Simulation summary

Task: estimate the transition-state theory on HSE06-D3(BJ)//r²SCAN+rVV10 result for the reaction SiH2* → SiH* + H* (decomposition of an adsorbed fragment; the group's H moves to a surface Si atom that is bonded to its site) bridging neighbouring atoms of two dimers in one row (Si and Si) on otherwise clean silicon(001)-2×1 with one germanium atom in the nearest like top site not bonded to the site (surface supercell of 2.36 nm²) (remark: r2SCAN+rVV10 missed its lab check on barriers; the reference surface relaxed to a lower form).
Answer: log10[k(400 °C)/s⁻¹] 5.1, log10[k(600 °C)/s⁻¹] 6.9, log10[k(800 °C)/s⁻¹] 8.1 and log10[k(1000 °C)/s⁻¹] 8.9

Q: What does transition-state theory on RPBE//r²SCAN+rVV10 give for the etch step (*C)3SiH + HF(g) + H2O(g) → (*C)3SiF + H2(g) + H2O(g) (HF replacing H, with H2O as the proton's relay) on 4H-SiC(0001), with one H on each top Si atom (0.98 nm² cell) (remark: r2SCAN+rVV10 missed its lab check on barriers; on the hexagonally stacked one of this polytype's two terraces)?
A: The log base 10 of the per-second reaction rate constant of the adsorbed species at 25 °C is -20.8 and the log base 10 of the per-second reaction rate constant of the adsorbed species at 250 °C is -7.6.

Task: estimate the transition-state theory on r²SCAN+rVV10 result for the reaction Ru(EtCp)2 → Ru(EtCp)* + EtCp* (dissociative adsorption) on (2×2)-O/Ru(0001) with 1/4 ML of O at hcp sites (surface supercell of 1.01 nm²) (remark: this method missed its lab check on barriers).
Answer: log10[k(100 °C)/s⁻¹], starting from the adsorbed state -0.9, log10[k(200 °C)/s⁻¹], starting from the adsorbed state 2.0, log10[k(300 °C)/s⁻¹], starting from the adsorbed state 3.9 and log10[k(400 °C)/s⁻¹], starting from the adsorbed state 5.2

Task: estimate the transition-state theory on rev-vdW-DF2//r²SCAN+rVV10 result for the reaction N-H* + Mo(NtBu)2(NMe2)2 → N-Mo(NtBu)2(NMe2)* + HNMe2 (first ligand exchange) on β-Si3N4(0001) with 6.0 NH2 and 6.0 NH per nm² (1.50 nm² cell) (remark: r2SCAN+rVV10 missed its lab check on barriers).
Answer: log10[k(100 °C)/s⁻¹], starting from the adsorbed state 0.9, log10[k(200 °C)/s⁻¹], starting from the adsorbed state 3.2, log10[k(300 °C)/s⁻¹], starting from the adsorbed state 4.8 and log10[k(400 °C)/s⁻¹], starting from the adsorbed state 5.9

Q: What does transition-state theory on HSE06-D3(BJ)//r²SCAN+rVV10 give for the etch step (*Ge)(*Si)(*SiCl)SiCl → the surface without it + SiCl2(g) (SiCl2 leaving, with its neighbour's Cl; Ge in place of one of the site's Si neighbours) on (2×1)-reconstructed Si(100) carrying one Cl on every dimer atom (cell area 1.18 nm²) (remark: r2SCAN+rVV10 missed its lab check on barriers; for the first to leave a perfect terrace; the products lie above the transition state)?
A: The lg(k/s⁻¹) for passage over the barrier at 25 °C is -67.8, the lg(k/s⁻¹) for passage over the barrier at 250 °C is -32.3 and the lg(k/s⁻¹) for passage over the barrier at 600 °C is -13.4.

Task: estimate the transition-state theory on r²SCAN+rVV10 result for the reaction O-HfCl3* + H2O → O-HfCl2(OH)* + HCl (co-reactant's ligand exchange; following O-H* + HfCl4 → O-HfCl3* + HCl; the grafted Hf is bonded to one O and one OH of the surface) on α-cristobalite SiO2(101) with 4.9 single silanols per nm² (1.63 nm² cell) (remark: this method missed its lab check on barriers; the products lie above the transition state).
Answer: log10[k(400 °C)/s⁻¹], starting from the adsorbed state 6.9

Q: What does transition-state theory on HSE06-D3(BJ)//r²SCAN+rVV10 with a ωB97M-V cluster correction give for the etch step (*Ge)GeCl3 + *Ge-Cl → *Ge-*Ge + GeCl4(g), where the two that stay were already bonded before the step (GeCl4 leaving, with a neighbour's Cl; once the site has reacted with 2 HCl) on (2×1)-reconstructed Ge(100) carrying one Cl on every dimer atom (cell area 1.28 nm²) (remark: r2SCAN+rVV10 missed its lab check on barriers; includes the strain of a crowded layer)?
A: The lg(k/s⁻¹) for passage over the barrier at 25 °C is -14.7, the lg(k/s⁻¹) for passage over the barrier at 250 °C is -2.6 and the lg(k/s⁻¹) for passage over the barrier at 600 °C is 3.9.

Q: What does transition-state theory on HSE06-D3(BJ)//r²SCAN+rVV10 give for the reaction Cl* + H* → HCl(g) (recombinative desorption) at a threefold atom at the trench's edge and the dimer atom that it bears (Ga-Cl and As-H) on otherwise pristine GaAs(001)-(2×4)β2 (surface supercell of 2.55 nm²) (remark: r2SCAN+rVV10 missed its lab check on barriers; the products lie above the transition state)?
A: The log10[k(400 °C)/s⁻¹] is 3.6, the log10[k(550 °C)/s⁻¹] is 5.3 and the log10[k(700 °C)/s⁻¹] is 6.5.

Task: estimate the transition-state theory on rev-vdW-DF2//r²SCAN+rVV10 result for the reaction O-H* + ZrCl4 → O-ZrCl3* + HCl (first ligand exchange) on hydroxylated monoclinic HfO2(001), with 7.6 bridging OH per nm² (simulation cell of area 1.06 nm²) (remark: r2SCAN+rVV10 missed its lab check on barriers; a higher saddle may lie on the way; a lower path may exist; the products lie above the transition state).
Answer: base-10 log of the elementary-step rate constant, in s⁻¹, from the adsorbed initial state at 100 °C -0.7, base-10 log of the elementary-step rate constant, in s⁻¹, from the adsorbed initial state at 200 °C 2.2, base-10 log of the elementary-step rate constant, in s⁻¹, from the adsorbed initial state at 300 °C 4.1 and base-10 log of the elementary-step rate constant, in s⁻¹, from the adsorbed initial state at 400 °C 5.5

Q: What does transition-state theory on HSE06-D3(BJ)//r²SCAN+rVV10 give for the reaction NH2* + H2S → SH* + NH3 (surface group's replacement) on (NH2 + H)/AlN(10-10) at a coverage of one NH2 on each surface Al and one H on each surface N (simulation cell of area 0.93 nm²) (remark: not checked against measurements)?
A: The log10 of the rate constant of crossing the barrier in s⁻¹ (from an intermediate, 300 °C) is 2.3 and the log10 of the rate constant of crossing the barrier in s⁻¹ (from an intermediate, 400 °C) is 3.8.

Q: What does transition-state theory on ωB97M-V//r²SCAN+rVV10 give for the etch step *Ga + *OH + HF(g) → *Ga-F + H2O(g) (HF turning OH into H2O, with its F going to Ga) on OH-covered amorphous InGaZnO4 (6.9 nm⁻²) (cell area 1.16 nm²) (remark: not checked against measurements; one patch of a glass that a learned potential made; the barrier may be largely the molecule's release from another site; the products lie above the transition state; the surface is metastable, as it has a lower form)?
A: The log10 of the kinetic constant in s⁻¹ for the adsorbed molecule passing over the barrier at 25 °C is 8.6, the log10 of the kinetic constant in s⁻¹ for the adsorbed molecule passing over the barrier at 250 °C is 10.0 and the log10 of the kinetic constant in s⁻¹ for the adsorbed molecule passing over the barrier at 600 °C is 10.8.

Q: What does transition-state theory on ωB97M-V//r²SCAN+rVV10 give for the reaction O-H* + MgCp2 → O-Mg(C5H5)* + CpH (first ligand exchange) on hydroxyl-terminated α-Al2O3(0001), 15.3 bridging OH per nm² (surface supercell of 1.37 nm²) (remark: r2SCAN+rVV10 missed its lab check on barriers; a higher saddle may lie on the way)?
A: The log10[k(100 °C)/s⁻¹], starting from the adsorbed state is 3.0, the log10[k(200 °C)/s⁻¹], starting from the adsorbed state is 5.0, the log10[k(300 °C)/s⁻¹], starting from the adsorbed state is 6.4 and the log10[k(400 °C)/s⁻¹], starting from the adsorbed state is 7.3.

Q: What does transition-state theory on RPBE//r²SCAN+rVV10 give for the reaction N-H* + N-TiCl3* → (N)2TiCl2* + HCl (later ligand exchange; following N-H* + TiCl4 → N-TiCl3* + HCl; the grafted Ti is bonded to one N and two NH of the surface) on TiN(111), with a full layer of NH in the places of the next N (surface supercell of 0.93 nm²) (remark: r2SCAN+rVV10 missed its lab check on barriers; the products lie above the transition state)?
A: The log k (base 10, s⁻¹) relative to an intermediate as the starting state, T = 100 °C is 7.6, the log k (base 10, s⁻¹) relative to an intermediate as the starting state, T = 200 °C is 8.7, the log k (base 10, s⁻¹) relative to an intermediate as the starting state, T = 300 °C is 9.4 and the log k (base 10, s⁻¹) relative to an intermediate as the starting state, T = 400 °C is 9.9.

Task: estimate the transition-state theory on rev-vdW-DF2//r²SCAN+rVV10 result for the reaction MoO2Cl* → MoO2* + Cl* (further dissociation; following MoO2Cl2 → MoO2Cl* + Cl*; the grafted Mo is bonded to two O of the surface) on bare wurtzite ZnO(10-10) (1.34 nm² cell) (remark: not checked against measurements).
Answer: log10[k(100 °C)/s⁻¹] 7.4, log10[k(200 °C)/s⁻¹] 8.6, log10[k(300 °C)/s⁻¹] 9.5 and log10[k(400 °C)/s⁻¹] 10.0

Q: What does transition-state theory on RPBE//r²SCAN+rVV10 give for the reaction Si (adatom) + Ga (top layer) → Si (top layer) + Ga (adatom) (an adatom's exchange into the top layer) on clean GaSb(110) (1.58 nm² cell) (remark: not checked against measurements)?
A: The log k (base 10, s⁻¹) relative to an intermediate as the starting state, T = 400 °C is 8.3, the log k (base 10, s⁻¹) relative to an intermediate as the starting state, T = 550 °C is 9.1 and the log k (base 10, s⁻¹) relative to an intermediate as the starting state, T = 700 °C is 9.7.

Q: What does transition-state theory on RPBE//r²SCAN+rVV10 give for the etch step *ReF + *F → ReF2(g) (the Re is an adatom, and takes F from the terrace) on Re(0001) with 3.8 F/nm² on the terrace (cell area 1.05 nm²) (remark: not checked against measurements; the products lie above the transition state)?
A: The lg(k/s⁻¹) for passage over the barrier at 25 °C is 6.1, the lg(k/s⁻¹) for passage over the barrier at 250 °C is 9.0 and the lg(k/s⁻¹) for passage over the barrier at 600 °C is 10.6.